When chalcopyrite CdGeAs2 [I-42d] is calculated with r²SCAN+D4, the volume is 25.0 A^3/atom.

When ArZrCl3 [P63/mmc] is calculated with r²SCAN+rVV10, the formation energy from the elements is -1.70 eV per atom.

When tetragonal AlGe3Si6 [I-4m2] is calculated with r2SCAN, the net magnetic moment μ is 0.00 μB/atom.

We ran r²SCAN+rVV10 on cubic K3CuI4 [I-43m] (remark: without LO-TO splitting) and found that its highest-frequency Γ mode without LO–TO splitting is 137 cm-1.